Task: estimate the r2SCAN+rVV10 result for TaCl₅ adsorbed on the clean, buckled-dimer Ge(100)-p(2×2) surface (undissociated, 0.78 molecules/nm²).
Answer: shortest bond from adsorbate Ta to surface Ge 2.73 Å, shortest bond from adsorbate Cl to surface Ge 2.37 Å and largest change in d(Ta–Cl) from the free to the adsorbed molecule 0.403 Å